We ran transition-state theory on rev-vdW-DF2//r2SCAN+rVV10 on the reaction OH* + MeSO3H → O3SMe* + H2O (MeSO3H = methanesulfonic acid) on OH-terminated amorphous SiO₂ (4.1 OH nm⁻²) (supercell area 1.45 nm², p_gas = 10 Pa) (remark: this method missed its lab check on sticking probabilities; one patch of a glass that a learned potential made; the slab has a lower form) and found that its log10(r_net / s⁻¹) per site at 150 °C, competing reactions neglected is 2.5, its log10(r_net / s⁻¹) per site at 250 °C, competing reactions neglected is 1.5, its log10(r_net / s⁻¹) per site at 350 °C, competing reactions neglected is 0.7 and its log10(r_net / s⁻¹) per site at 450 °C, competing reactions neglected is 0.2.
When the reaction F* + aniline → NHPh* + HF on amorphous Si3N4 with 4.3 F and 4.3 NH per nm² (1.16 nm² cell, gas at 10 Pa) is calculated with transition-state theory on rev-vdW-DF2//r2SCAN+rVV10 (remark: this method missed its lab check on sticking probabilities; its edge-sharing tetrahedra may be unusually reactive; one patch of a glass that a learned potential made; the slab has a lower form; with estimated vibrations), the log10(r_net / s⁻¹) per site at 150 °C, competing reactions neglected is -10.1, the log10(r_net / s⁻¹) per site at 250 °C, competing reactions neglected is -8.4, the log10(r_net / s⁻¹) per site at 350 °C, competing reactions neglected is -7.3 and the log10(r_net / s⁻¹) per site at 450 °C, competing reactions neglected is -6.4.